| Compound | Space group | Case | Functional | Work function φ [eV] |
|---|---|---|---|---|
| Au5Bi2Sb4 | #164 | (10-10) facet | r²SCAN+D4 | 4.4 |
| Hf2Zn2GeSi | Pmn21 | (120) surface | r²SCAN | 4.3 |
| Zr5Pt2In4 | #58 | (310) facet | r²SCAN | 4.0 |
| Ti5O7 | #12 | (010) facet | r²SCAN | 2.6 |
| LiB3N | #14 | (010) facet | r²SCAN | 3.5 |
| Mg5InBi4 | P-3m1 | (01-14) surface | r²SCAN+rVV10 | 4.1 |
| ScNiCu2 | #59 | (010) facet, no spin | r²SCAN | 4.1 |
| K2TaSe2 | #194 | (0001) facet | r²SCAN+rVV10 | 3.3 |